DFT results

DFT (r2SCAN) predicts that Y3GeS2 (P-3m1) has an electrons per atom (filled shells, Y 4d) of 2.0, an electrons per atom (filled shells, Ge 4s) of 1.3, a band centre from the Fermi level (filled shells, Ge 4s) of -8.10 eV, an electrons per atom (filled shells, Ge 4p) of 3.2, a band centre from the Fermi level (filled shells, Ge 4p) of -1.68 eV and an electrons per atom (filled shells, S 3p) of 4.7.
DFT (r2SCAN) predicts that Cu₇Ag₂Au₂ intermetallic (P1̄) has an electrons per atom (filled shells, Cu 3d) of 9.8, a band centre from the Fermi level (filled shells, Cu 3d) of -2.69 eV, an electrons per atom (filled shells, Ag 4d) of 9.9, a band centre from the Fermi level (filled shells, Ag 4d) of -5.02 eV, an electrons per atom (filled shells, Au 5d) of 9.8 and a band centre from the Fermi level (filled shells, Au 5d) of -4.89 eV.